DFT results

Calculations on a VMo(110) slab [Fd-3m] (10.8 Å thin film) with DFT (r2SCAN) yield an E$_{surf}$ of 2.91 J/m².
With r2SCAN+D3(BJ), we obtain for the (110) surface of HfS [I41md] (13.1 Å film) an E$_{surf}$ of 2.05 J/m².
With DFT (r2SCAN), we obtain for a ZrNiGe(010) slab [Pnma] (3.9 Å thin film) an E$_{surf}$ of 2.01 J/m².
Calculations on a MgLaCuGa$_2$(100) slab [I-4m2] (6.4 Å thin film) with r2SCAN+SOC (remark: doubtful: it includes the strain energy of another functional's geometry) yield an E$_{surf}$ of 1.25 J/m².
Calculations on an Y$_2$PdGa(110) slab [P4/mmm] (7.4 Å thin film) with DFT (PBEsol) yield an E$_{surf}$ of 1.23 J/m².
Calculations on a GaBAs$_2$(11-20) slab [P3m1] (7.3 Å thin film) with PBEsol+D3(BJ) (remark: doubtful: it includes the strain energy of another functional's geometry) yield an E$_{surf}$ of 0.81 J/m².
Calculations on a BeCu$_2$Br$_4$(100) slab [I-42m] (11.2 Å thin film) with DFT (PBEsol) yield an E$_{surf}$ of 0.14 J/m².
Calculations on the (110) surface of Nb2RuTe4 [C2/m] (3.5 Å film) with DFT (PBEsol) yield an E$_{surf}$ of 0.95 J/m².
Calculations on the (010) surface plane of KAuCl2 [#12] (14.8-Å-thick slab) with mBEEF (remark: doubtful: it includes the strain energy of another functional's geometry) yield an E$_{surf}$ of 0.13 J/m².
With PET-OMAD-S (machine-learned potential), we obtain for a ScRhSi$_3$(100) slab [Cmmm] (3.9 Å thin film) an E$_{surf}$ of 1.55 J/m².
Calculations on a CaNbB$_4$(11-20) slab [P6/mmm] (9.3 Å thin film) with HSE12s (remark: doubtful: it includes the strain energy of another functional's geometry) yield an E$_{surf}$ of 2.66 J/m².
With r2SCAN+D4, we obtain for a hcp calcium(0001) slab [P6$_3$/mmc] (19.2 Å thin film) (remark: doubtful: it includes the strain energy of another functional's geometry) an E$_{surf}$ of 0.53 J/m².
With AM05, we obtain for an Y$_3$GeTe$_2$(010) slab [C2/m] (19.0 Å thin film) (remark: doubtful: it includes the strain energy of another functional's geometry) an E$_{surf}$ of 1.37 J/m².
Calculations on a Ti$_5$Zn$_2$Al(100) slab [I4/mmm] (4.0 Å thin film) with PET-MAD-S 1.6 (machine-learned potential) yield an E$_{surf}$ of 1.95 J/m².
With PET-OMAD-S (machine-learned potential), we obtain for a Sr$_2$HgGe(110) slab [Fm-3m] (10.9 Å thin film) an E$_{surf}$ of 0.49 J/m².
With PET-OMat-S (machine-learned potential), we obtain for a CaMgCu(100) slab [P4/nmm] (8.5 Å thin film) an E$_{surf}$ of 0.67 J/m².
Calculations on a MgYPd(001) slab [Pnma] (17.1 Å thin film) with DFT (PBEsol) yield an E$_{surf}$ of 1.26 J/m².
With hybrid DFT (HSE06), we obtain for a RuPdAs(110) slab [F-43m] (8.1 Å thin film) (remark: doubtful: it includes the strain energy of another functional's geometry) an E$_{surf}$ of 1.46 J/m².
With HISS, we obtain for a Ni$_4$Al(001) slab [I4/m] (7.1 Å thin film) (remark: doubtful: it includes the strain energy of another functional's geometry) an E$_{surf}$ of 2.36 J/m².
With DFT (r2SCAN), we obtain for the (010) surface of In3Al2As4Sb [Imm2] (8.5 Å film) an E$_{surf}$ of 0.62 J/m².
Calculations on a L12 titanium trialuminide(111) slab (11.4 Å thin film) with rev-vdW-DF2 (remark: doubtful: it includes the strain energy of another functional's geometry) yield an E$_{surf}$ of 1.12 J/m².
Calculations on a MgGa$_2$(0001) slab [P6$_3$/mmc] (6.8 Å thin film) with optB86b-vdW (remark: doubtful: it includes the strain energy of another functional's geometry) yield an E$_{surf}$ of 1.29 J/m².
With DFT-LDA, we obtain for a Zr$_3$RuZn$_2$(10-10) slab [P-3m1] (15.9 Å thin film) (remark: doubtful: it includes the strain energy of another functional's geometry) an E$_{surf}$ of 1.95 J/m².
With GAM, we obtain for a VNi$_2$Ga(110) slab [P4/mmm] (7.4 Å thin film) (remark: doubtful: it includes the strain energy of another functional's geometry) an E$_{surf}$ of 2.10 J/m².